Computed values

DFT-r2SCAN predicts that a dilute Ga solute in Ru2B3 (P63/mmc) has a ΔH_sol(Ga) of 1.74 eV, a solution energy of Ga referenced to its chemical potential at saturation of 2.22 eV, a change in crystal volume on incorporating a single gallium impurity of 10.1 Å³ and a Ga–vacancy binding energy of 0.07 eV.

DFT-r2SCAN gives a dilute Ga solute in TiW3 (Fm-3m) a ΔH_sol(Ga) of -0.39 eV, a solution energy of Ga referenced to its chemical potential at saturation of 1.00 eV and a change in crystal volume on incorporating a single gallium impurity of -0.5 Å³.